Calculated properties

Formula  Case  Method  Remark  Saddle-point energy with respect to the gaseous reactant [eV]  Coverage-induced shift of the transition-state energy from its clean-surface value, both relative to the gas phase [eV]
the reaction MoOF4* → MoOF3* + F* on Mo(110) precovered with 10.7 O per nm²  1.12 nm² cell  optB88-vdW//rev-vdW-DF2  the same calculation in rev-vdW-DF2 missed its lab check on clean surfaces' barriers; the layer has a lower arrangement that the search missed; the layer rearranges into a higher form than its reference, and a lower one may exist  -1.30  2.23